DFT results

- amorphous In-Ga-Zn oxide (In:Ga:Zn = 2:1:1), O atom (of those within 4 Å) whose 1s level changes most at an O vacancy (charge 0): LAK on r2SCAN geometries (remark: such values missed their lab check; a learned potential made the glass; some sites may ionize in a larger cell; some sites include a lasting rearrangement of the glass) size of the quadrupole coupling C_Q of ¹⁷O, mean over the 3 sites where it's bonded to 3 In 3.80 MHz, mean abs(C_Q) of ¹⁷O bonded to 3 In and 1 Zn (3 sites) 2.33 MHz, size of the quadrupole coupling C_Q of ¹⁷O, mean over the 3 sites where it's bonded to 4 In 2.26 MHz, average absolute quadrupolar coupling constant C_Q of O-17, 3 sites bonded to 1 In, 1 Ga and 2 Zn 2.14 MHz
- amorphous In-Ga-Zn-O (In:Ga:Zn = 3:2:1), hydroxyl's O at interstitial H (charge +1): r²SCAN (remark: such values missed their lab check; a learned potential made the glass; some sites include a lasting rearrangement of the glass) mean magnitude of the ¹⁷O quadrupolar coupling constant C_Q over 32 sites 5.46 MHz, unsigned ¹⁷O QCC (C_Q), min. over 32 sites 4.21 MHz, maximum magnitude of the ¹⁷O quadrupolar coupling constant C_Q over 32 sites 7.07 MHz, ¹⁷O NQCC (C_Q) magnitude scatter (1σ, N = 32 sites) 0.75 MHz, mean abs(C_Q) of ¹⁷O bonded to 1 Ga and 1 Zn (3 sites) 6.35 MHz, size of the quadrupole coupling C_Q of ¹⁷O, mean over the 4 sites where it's bonded to 2 In 5.48 MHz
- amorphous indium-gallium oxide (3:1 In:Ga), O atom (of those within 4 Å) whose 1s level changes most at an O vacancy holding two H (charge 0): r²SCAN (remark: such values missed their lab check; a learned potential made the glass) mean magnitude of the ¹⁷O quadrupolar coupling constant C_Q over 8 sites 3.51 MHz, unsigned ¹⁷O QCC (C_Q), min. over 8 sites 1.76 MHz, maximum magnitude of the ¹⁷O quadrupolar coupling constant C_Q over 8 sites 5.74 MHz, ¹⁷O NQCC (C_Q) magnitude scatter (1σ, N = 8 sites) 1.74 MHz